AgInGa2 (space group Pmm2) by GGA-PBEsol -> ΔH_f 0.04 eV/atom
Al₃Ca (space group Fm-3m, no. 225) by DFT-LDA -> ΔH_f -0.04 eV/atom
Ti3PtCo2 (space group P4/mmm) by r2SCAN meta-GGA (remark: doubtful) -> ΔH_f -0.56 eV/atom
I₄OTlW (space group C2/m, no. 12) by optB86b-vdW (remark: doubtful: it includes the strain energy of another functional's geometry) -> ΔH_f -0.97 eV/atom
LaNiRhZn (space group R3m, no. 160) by PET-OMat-S (machine-learned potential) -> ΔH_f -0.47 eV/atom
CaCu₄P₂ (space group R-3m, no. 166) by MS-B86bl (remark: doubtful: it includes the strain energy of another functional's geometry) -> ΔH_f -0.39 eV/atom
AuCaGa₂Pd (space group I-4m2, no. 119) by optB88-vdW (remark: doubtful: it includes the strain energy of another functional's geometry) -> ΔH_f -0.62 eV/atom
AlMo₆Si (space group Pm-3, no. 200) by HSE06 hybrid DFT -> ΔH_f -0.30 eV/atom